First-principles data

r²SCAN gives KCr3S5 (No. 12) (300 K) a frequency at which the normalised accumulated lattice thermal conductivity reaches 50% of 73 cm⁻¹ and a frequency at which the normalised accumulated lattice thermal conductivity reaches 90% of 177 cm⁻¹.
r²SCAN gives LiZnPO4·H2O (No. 33) an rms displacement u_rms of H along [100] at T = 298 K of 0.216 Å, a r.m.s. amplitude of vibration of hydrogen parallel to the b axis at 298 K of 0.241 Å, a square root of the c-axis mean-square displacement (MSD) of H at 298 K of 0.346 Å, an rms displacement u_rms of P along [100] at T = 298 K of 0.091 Å, a r.m.s. amplitude of vibration of phosphorus parallel to the b axis at 298 K of 0.100 Å and a square root of the c-axis mean-square displacement (MSD) of P at 298 K of 0.106 Å.
r²SCAN gives K2Zn2Si8O19 (No. 5) a powder d_eff of 0.21 pm/V, a largest second-harmonic generation d coefficient for all-parallel polarisations of 0.32 pm/V and a Miller's ratio of 0.065 pm/V.
r2SCAN + spin-orbit coupling gives conduction electrons in tetragonal YOF a Seebeck coefficient (1e+18 cm⁻³ doping, 600 K) of -728 μV/K, a Seebeck coefficient (1e+19 cm⁻³ doping, 600 K) of -531 μV/K, a Seebeck coefficient (1e+20 cm⁻³ doping, 600 K) of -340 μV/K and a Seebeck coefficient (1e+21 cm⁻³ doping, 600 K) of -180 μV/K.
r²SCAN gives Na2TiOS2 (No. 14) (remark: without LO-TO splitting) a highest optical phonon frequency at Γ of 811 cm⁻¹.
r²SCAN predicts that alpha-CuAlCl4 has a maximum thickness-shear-mode (TSM) coupling coefficient k² of 1.8 %, a highest transverse thin-film piezoelectric coefficient e31,f of 0.08 C/m2 and a maximum thin-film energy harvesting figure of merit of 0.19 GPa.
r²SCAN predicts that BaSm2PtO5 (P4/mbm) has a ν of the strongest IR band of 596 cm⁻¹, an absolute infrared intensity of the most intense band of 1504 km/mol, a total infrared absorption intensity of 7063 km/mol and a highest polar longitudinal optical phonon frequency of 702 cm⁻¹.
PBEsol gives NiTa3S6 (No. 182) a plasma energy of the carriers of each spin of 1.4 eV, a N(EF) per spin of 0.19 per eV per atom, a λep in each spin channel of 0.37 and an electron–phonon transport coupling constant λtr for carriers of either spin of 0.41.
r²SCAN gives PdGeS (No. 29) a highest longitudinal piezoelectric constant e of 0.40 C/m2, a maximum d33 over all directions of 2.9 pC/N, a largest piezoelectric shear constant d of 5.2 pC/N, a magnitude of the hydrostatic piezoelectric strain constant of 0.9 pC/N, a largest longitudinal piezoelectric voltage constant of 10.5 mV m/N and a (k_t²)_max of 0.3 %.
HSE06 + spin-orbit coupling predicts that electrons in MgCd2O3 (Cc) has a Seebeck coefficient (1e+18 cm⁻³ doping, 900 K) of -469 μV/K, a Seebeck coefficient (1e+19 cm⁻³ doping, 900 K) of -275 μV/K and a Seebeck coefficient (1e+20 cm⁻³ doping, 900 K) of -109 μV/K.
r²SCAN gives zinc blende BePo (No. 216) a highest polar longitudinal optical phonon frequency of 459 cm⁻¹.
r2SCAN+rVV10 predicts that HgIn4P4S (R3m) has an average on-site force constant of Hg of 69 N/m, an average on-site force constant of In of 149 N/m, an average on-site force constant of P of 168 N/m and an average on-site force constant of S of 109 N/m.
HSE06 + spin-orbit coupling gives p-type transport in Sr2Sb2O2Se3 (No. 12) a Seebeck coefficient (1e+18 cm⁻³ doping, 900 K) of 585 μV/K, a Seebeck coefficient (1e+19 cm⁻³ doping, 900 K) of 396 μV/K, a Seebeck coefficient (1e+20 cm⁻³ doping, 900 K) of 216 μV/K and a Seebeck coefficient (1e+21 cm⁻³ doping, 900 K) of 81 μV/K.
r²SCAN predicts that Mg6ZrO8 (No. 225) has a peak center of the strongest Raman line of 689 cm⁻¹, a percentage contribution of the strongest mode to the total integrated Raman intensity of 76, a scattering efficiency of the strongest Raman-active phonon of 56 ×10⁻⁹ per cm per sr, a total Raman efficiency S_tot of 73 ×10⁻⁹ per cm per sr and a mean ε∞ of 3.19.
r²SCAN predicts that SnGeO4 (No. 65) (600 K) has a frequency at which the normalised accumulated lattice thermal conductivity reaches 50% of 113 cm⁻¹ and a frequency at which the normalised accumulated lattice thermal conductivity reaches 90% of 276 cm⁻¹.
HSE06 gives β-Tm2Si2O7 a high-frequency dielectric constant ε∞ of 2.95, a refractive index of 1.72, a birefringence of 0.053, a R (below Eg) of 0.070 and an electronic polarizability αe of 13.0 Å³ per formula unit.